interstitial O near the interface of Al2O3 on cation-terminated In0.5Ga0.5As(001), 5.8 Å into the amorphous Al2O3 from interface 1, the upper cation-terminated (001) face of In0.5Ga0.5As against Al2O3, bonded to 2 Al + 1 O at charge 0, bonded to 3 Al at charge -2 by HISS (remark: one site in one model; shallow levels aren't counted; includes a wider rearrangement of the stack) → lowest-energy charge state over the entire In₀.₅Ga₀.₅As bandgap -2 e